Computed values

| Crystal | Symmetry | System | Theory | Remark | Result |
|---|---|---|---|---|---|
| amorphous indium gallium zinc oxide with an atomic ratio of In:Ga:Zn = 2:1:3 | - | O atom (bonded to 2 In, 1 Ga and 1 Zn; 3.77 Å from the defect) at interstitial H (charge +1; as a hydroxyl; nearest metals Zn at 2.2 Å, Zn at 2.4 Å, Zn at 2.4 Å, Zn at 2.5 Å and Zn at 3.2 Å) | LAK on r2SCAN geometries | such values missed their lab check; a learned potential made the glass; includes a lasting rearrangement of the glass | C_Q (e²qQ/h) of ¹⁷O -3.40 MHz |
| COH adsorbate on the Si-terminated (021) surface of ZrSi2 (axis setting c < a < b) | - | - | r2SCAN+rVV10//rev-vdW-DF2 | the same calculation in rev-vdW-DF2 missed its lab check | formation energy (gas-phase references: CH4, H2O, H2) 2.10 eV |
| gaseous ZrCl(NH2)3 | - | name: triamidochlorozirconium | binary-encounter-Bethe (BEB) theory on G0W0 levels//ωB97X-D3(BJ) | not checked against measurements | electron-impact TICS at 10 eV 0.0583 Å²; electron-impact TICS at 12 eV 0.971 Å²; electron-impact TICS at 15 eV 3.35 Å²; electron-impact TICS at 20 eV 7.23 Å²; electron-impact TICS at 30 eV 12.3 Å²; electron-impact TICS at 50 eV 16.3 Å² |
| w-Al0.67Sc0.33N:(Ti,C) with Ti substituting 8.33% of cations and C substituting 8.33% of anions | - | fully relaxed, single Al28Sc16Ti4C4N44 SQS | r2SCAN+rVV10 | - | ū (cell-averaged internal parameter) 0.4031 |
| Li/Al co-doped rocksalt ZnO with 4.17% Li and 4.17% Al on the cation sites | - | fully relaxed, single Zn44Li2Al2O48 SQS | HSE06 on r2SCAN+rVV10 geometries | this method missed its lab check | calculated E_gap (counting any defect levels) 2.94 eV |
| the first transition state in the aqueous cleavage of the Si-Ge bond of Si(OH)3-GeH3 (a cluster model of SiGe) by acid hydrolysis with H3O⁺ | - | 3 further explicit waters, etchant at 1 mol/L, associative path; at this point: Si-O forms | ωB97M-V/SMD//B3LYP-D4 | - | Si(central)–Ge(leaving) Wiberg index 0.89; partial charge on the central Si from IAO population analysis 1.55 e; q_IAO(leaving Ge) 0.15 e; bond order (Wiberg) of the nascent Si–O bond 0.23 |
| gaseous FSO3H | - | name: fluorosulfonic acid | binary-encounter-Bethe (BEB) theory on G0W0 levels//ωB97X-D3(BJ) | not checked against measurements | electron-impact ionisation rate coefficient for Maxwellian electrons at kT = 2 eV 3.3e-17 m³/s; electron-impact ionisation rate coefficient for Maxwellian electrons at kT = 3 eV 4.8e-16 m³/s; electron-impact ionisation rate coefficient for Maxwellian electrons at kT = 5 eV 4.9e-15 m³/s; electron-impact ionisation rate coefficient for Maxwellian electrons at kT = 10 eV 3.6e-14 m³/s |
| V_O in a-In-Ga-Sn-O (In:Ga:Sn = 1:1:1) | - | Fermi level at the conduction band minimum (CBM), statistics over 11 possible electron trap sites | HSE06 (relaxed in HSE06) | a learned potential made the glass; not checked against measurements | fraction of sites with stable charge state +2 73 %; fraction of sites with stable charge state 0 27 % |
| (10-10) surface of β-Si3N4 with NH2 and NH coverages of 4.5 and 4.5 nm⁻² | - | O atom (in CHO2; bonded to C, and to Si of the surface) of the adsorbed product of the step NH2* + HCOOH → O2CH* + NH3, coverage = 0.76/nm2 | r2SCAN+rVV10 | the product may have lower forms | bonded O–C distance 1.32 Å; distance from adsorbate O to the bonded surface Si atom 1.69 Å; vertical distance above the highest heavy atom of the adsorbate-free surface -0.1 Å |
| hydroxylated α-cristobalite SiO2(101) (single silanols, 4.9 OH/nm²) | - | band of the Si-O stretch of OH bonded to Si (mixed with the bend of OH bonded to Ge; motion of the slab's own bonds; 4 modes per cell) at the reacting site before the step Ge-O-H* + Hf(NMe2)4 → Ge-O-Hf(NMe2)3* + HNMe2 (earlier: GeCl4 binds at O-H and loses Cl as HCl, then H2O replaces the grafted group's Cl with OH, releasing HCl (three times)), 1.6 nm² surface cell | rev-vdW-DF2 | not checked against measurements | I_IR per cell (E ⊥ surface) 250 km/mol |
| the reaction Sc(MeCp)* → Sc* + (MeCp)* on Sc/Si-terminated ScSi(010) (axes c < a < b) | - | - | r2SCAN+rVV10//rev-vdW-DF2 | this method puts whole depositions too far uphill | energy of reaction with all species adsorbed separately 0.85 eV |
| clean Si(100)-p(2×2) buckled-dimer surface after addition of 10.2 H atoms per nm² | - | recoil ejection of H from the surface, H knocked outward at 0° to the surface normal, no atom higher, 1 H-Si bond to the substrate, 1.18 nm² supercell at 0 K | r2SCAN molecular dynamics | this method missed its lab check on differences between elements' cohesive energies; from the kinematics of one elastic head-on hit from behind, so not a sputtering threshold | lowest helium ion kinetic energy that can impart the threshold recoil 5.60 eV; lowest neon ion kinetic energy that can impart the threshold recoil 19.8 eV; lowest argon ion kinetic energy that can impart the threshold recoil 37.5 eV; lowest krypton ion kinetic energy that can impart the threshold recoil 76.6 eV; lowest xenon ion kinetic energy that can impart the threshold recoil 119 eV; min. e-beam energy for threshold recoil 1.65 keV |
| ZnGaInO4 | P2/m | V_O–V_O center, Ga and Zn ordered in rows, charge +1, spin 1/2, on the O site with 3 In and 1 Zn at a mean 2.12 Å and the O site with 3 In and 1 Zn at a mean 2.12 Å, about C2h symmetry | DD-PBE0 on HSE06 geometries | this charge is never the stable one | net unpaired spin on all gallium atoms combined 0.02 electrons; net unpaired spin on all indium atoms combined 0.45 electrons; net unpaired spin on all oxygen atoms combined 0.38 electrons; net unpaired spin on all zinc atoms combined 0.15 electrons |
| O vacancy–NH complex near the amorphous SiO2/amorphous InGaZnO4 interface (model 2) | - | in the amorphous InGaZnO4, 3.2 Å away from interface 1 | HISS | one site in one model; a metastable level in HSE06; the passivant doesn't stay bonded at the defect; the defect moves or rebonds away from this site; includes a wider rearrangement of the stack; the same calculation in HSE06 missed its lab check | ε(+2/+1) − E_VBM, a-InGaZnO4 1.56 eV |
| amorphous In-Zn oxide (In:Zn = 1:2) | - | O atom (bonded to 3 Zn; to 1 In and 3 Zn without the defect; 3.13 Å from the defect) at interstitial H (charge -1; as H on metal; nearest metals Zn at 1.6 Å, Zn at 1.7 Å, Zn at 3.2 Å, Zn at 3.2 Å and Zn at 3.2 Å) | r²SCAN | such values missed their lab check; a learned potential made the glass; usually not the lowest form at this charge | C_Q (e²qQ/h) of ¹⁷O 3.87 MHz; asymmetry η_Q of the quadrupole coupling tensor 0.23 |
| single Ru adatom at a square-microfacet (A-type) step on the Re(0001) surface | - | - | transition-state theory on r2SCAN+rVV10 | this method missed its lab check on barriers | terrace hopping rate per path at 25 °C 360 s⁻¹; terrace hopping rate per path at 100 °C 38000 s⁻¹; terrace hopping rate per path at 250 °C 7.8e+06 s⁻¹; terrace hopping rate per path at 400 °C 1.5e+08 s⁻¹ |
| polar o-ZrO2 with 12.5% of the cations replaced by Ce | - | (001) epitaxial film, -2% biaxial strain, alloy modeled by one Zr28Ce4O64 SQS, polarization reversal of 32 formula units along the lowest path found without constraints | r2SCAN+rVV10 | - | V‡ per cation site 33.94 Å³; calculated E_gap (at the transition state) 2.51 eV |
| amorphous In-Ga oxide (In:Ga = 3:1) | - | In atom (bonded to 6 O; 3.76 Å from the defect) at an O vacancy (charge 0; the missing O was bonded to 2 In and 1 Ga; nearest metals In at 1.6 Å, Ga at 1.6 Å, In at 2.3 Å, In at 3.2 Å and Ga at 3.5 Å) | HSE06 on r2SCAN geometries | such values missed their lab check, which had only other elements; a learned potential made the glass | ¹¹⁵In quadrupole coupling C_Q (eQV_zz/h) -147 MHz |
| clean GaN(10-10) | - | surface N atom (bonded to 3 Ga, and to Ge of the adsorbate; level with the adsorbate-free surface's top heavy atom) beside reacted GeH4 (split into GeH3 (on N) and H (on Ga)), coverage = 1.01/nm2 | HSE06 ΔSCF on r2SCAN+rVV10 geometries | its lab check passed, but had no case like this; other products may be lower | N 1s binding energy (referenced to the vacuum level of the adsorbate-free surface, calibrated to one measured line) 402.38 eV; nitrogen 1s core-electron binding energy shift (ΔCEBE) from the same level in the substrate 0.59 eV |
| ZrCl4 on an initially clean (100) surface of TaC | - | molecular adsorption, coverage 0.78 nm⁻² | vdW-DF2 | the same calculation in r2SCAN+rVV10 missed its lab check | adsorption energy, defined as E(adsorbate/surface) − E(surface) − E(free adsorbate) -2.92 eV |
| c-BN | - | C_B–Mg_B center, charge -2, atom: N with 1 C at 1.41 Å, 2 B at 1.50 to 1.52 Å and 1 Mg at 1.82 Å, 1.4 Å from the defect | HSE06 ΔSCF on r2SCAN geometries | such values missed their lab check | N 1s XPS chemical shift relative to the defect-free host -1.71 eV |
| TiRu | Pm-3m | Re_Ru, chemical-potential range limited by precipitation of the pure elements or by vacancies forming spontaneously, without other compounds as competing phases | PBEsol on r2SCAN geometries | not checked against measurements | heat of solution of bulk rhenium at the Ru-rich limit 0.45 eV; heat of solution of bulk rhenium at the Ti-rich limit -1.06 eV |
| α-Al2O3 | R-3c | Zr_Al–H_i center, charge -2, spin 1, about C3 symmetry, nucleus: Al with 6 O at 1.81 to 1.99 Å, 3.64 Å from the atom with the most spin, mean of 3 alike | PBEsol on HSE06 geometries | not a gapped ground state in this method; the isotropic part lacks core polarization | isotropic hyperfine parameter a for ²⁷Al 14.6 MHz; ²⁷Al dipolar hyperfine coupling b (A_∥ = a_iso + 2b) 0.51 MHz |
| HfB2 | P6/mmm | Li_i | optB86b-vdW on r2SCAN geometries | not checked against measurements; may not be converged with the cell's size | solution energy of Li relative to bulk Li 6.53 eV |
| amorphous indium gallium zinc oxide with an atomic ratio of In:Ga:Zn = 1:3:6 | - | Ga atom (bonded to 4 O at 1.84 to 1.90 Å), pristine, quenched model 8 | r2SCAN with semicore states | such values missed their lab check; a learned potential made the glass | NQCC C_Q for Ga-71 22.9 MHz |
| substrate-free HfO2 film with a thickness of 6 cation layers, cut parallel to the (010) plane of the polar Pca21 crystal | - | polar axis c, 2×1 cell, bare, doped with 1 Si for Hf per 53 Å² cell, dopants in the outermost cation layer at the face with the higher vacuum level before doping | PBEsol on r2SCAN+rVV10 geometries | the same calculation in r2SCAN+rVV10 missed its lab check | E_seg (vs. middle of the slab, negative = favorable) -1.249 eV per Si |
| AlN(10-10) surface with one NH2 bonded to each topmost Al atom and one H to each topmost N atom | - | reaction N-AlMeCl* + NH2 → N-AlCl(NH2)* + Me (ligand's substitution by a radical; following N-H* + AlMe2Cl → N-AlMeCl* + CH4; the grafted Al is bonded to one N and one NH2 of the surface), cell area 0.93 nm² | RPBE//r2SCAN+rVV10 | not checked against measurements; no other adsorption site was searched | ΔE_ads of the pre-reaction complex (negative when bound) -0.01 eV |
| pristine monoclinic HfO2(-111) | - | C atom (in C9H24HfN3; bonded to 3 H and N; C-N 1.46 Å) of the adsorbed product of the step Hf(NEtMe)4 → Hf(NEtMe)3* + NEtMe*, coverage = 0.76/nm2 | r2SCAN ΔSCF on r2SCAN+rVV10 geometries | not checked against measurements; the product may have lower forms | core-level C 1s binding-energy shift relative to C bonded to 3 H and N in gaseous Hf(NEtMe)4, a mean over 4 such atoms -0.33 eV; initial-state part of the C 1s shift relative to C bonded to 3 H and N in gaseous Hf(NEtMe)4, a mean over 4 such atoms 0.61 eV; final-state part of the C 1s binding-energy shift vs. the mean of 4 C atoms bonded to 3 H and N in gas-phase Hf(NEtMe)4 -0.94 eV |
| O_i near the SiO2/Si0.75Ge0.25(001) interface, Si0.75Ge0.25 coherently strained to Si | - | 8.5 Å into the Si0.75Ge0.25 from interface 1, bonded to 2 Si at charge 0 | HSE | one site in one model | net spin moment of the cell at charge 0 0.00 μB; nearest-neighbor distance of the O atom, to Si, charge state 0 1.611 Å; partial charge of the oxygen atom from intrinsic atomic orbitals, charge state 0 -0.92 e |
| aqueous transformation of the reactants H2O and In(OH)2(OInCl2(H2O))(H2O) into the products InCl2(OH)(H2O) and In(OH)3(H2O) | - | solutes in molecular (undissociated) form, 1 M in pure water, implicit solvation only | ωB97M-V/SMD//B3LYP-D4 | checked against only a few measurements | ΔG at 25 °C 41.2 kJ/mol; ΔE_elec of reaction 71.7 kJ/mol |
| amorphous In-Zn oxide (In:Zn = 2:1) | - | O atom (bonded to 2 In and 1 Zn at 1.86 to 2.09 Å), defect-free, quenched sample 7 | r2SCAN with semicore states | such values missed their lab check; a learned potential made the glass | C_Q (e²qQ/h) of ¹⁷O 4.72 MHz |
| SiH2(NEt2)2 adsorbed on bare Pt(111) | - | molecular adsorption, coverage 0.60 nm⁻² | r2SCAN+rVV10 | at best metastable, as a reacted form is lower in r2SCAN+rVV10 | surface preparation energy (distortion to the adsorption geometry) 0.02 eV; E(adsorbate in adsorbed geometry) − E(relaxed free adsorbate) 0.38 eV; E_int between the deformed adsorbate and surface -2.08 eV; E_ads,nl (nonlocal dispersion part of the adsorption energy) -0.96 eV |